Calculated properties

Crystal & System & Method & Remark & Valence band maximum below the vacuum level [eV] \\
\hline
Bi2Sb4Se6Te3 & sheet, +1.2% biaxial strain in its plane & HSE06@PBE & - & 5.9 \\
Zr2SSe3 & sheet & HSE03 & - & 6.9 \\
WMoS4 & sheet & SCAN & - & 6.0 \\
MoW3S2Se6 & sheet, +1% biaxial strain in its plane & PW91 & doubtful & 5.5 \\
MoS2 & sheet, -0.8% biaxial strain in its plane & DFT-PBEsol & - & 5.9 \\
Ge2MoCrTe6 & sheet & DFT (LDA) & - & 5.2 \\
SnSe & sheet & HSE03 & - & 4.3 \\
SnSSe & sheet & HSE03 & doubtful & 6.4 \\
MoSe2 & sheet, +3% biaxial strain in its plane & MS2 & - & 5.6 \\
Ge2SSe & sheet & LAK & doubtful & 4.3 \\
WS2 & sheet & DFT-PBEsol & - & 5.7 \\
Sb2Te3 & sheet, -0.8% uniaxial strain along a shortest lattice vector & DFT-PBE & - & 5.0 \\
BiGe2SbS5 & sheet, +0.75% biaxial strain in its plane & DFT-PBE & doubtful & 5.7 \\
MoSSe & sheet & DFT-PBEsol & doubtful & 5.3 \\
CuCl & sheet & DFT (LDA) & - & 5.6 \\
Bi4S3Te3 & sheet, +3% uniaxial strain in its plane, at right angles to a shortest lattice vector, other dimensions held & DFT (LDA) & doubtful & 5.6 \\
W2SSe3 & sheet & DFT (LDA) & doubtful & 5.7 \\
MoTe2 & sheet & MS2 & - & 5.0 \\
GeSb2S4 & sheet, -2.4% uniaxial strain in its plane, at right angles to a shortest lattice vector & r²SCAN+rVV10 & doubtful & 5.1 \\
HfZrSe4 & sheet & DFT-r2SCAN & - & 5.8 \\
Hg3Pb2SiCl18 & sheet & PBEsol+D3(BJ) & - & 7.3 \\
P2Te2S & sheet & DFT-PBE & - & 4.5 \\
InGaSSe & sheet & vdW-DF-cx & doubtful & 6.1 \\
SnSe2 & sheet & DFT (LDA) & - & 6.1 \\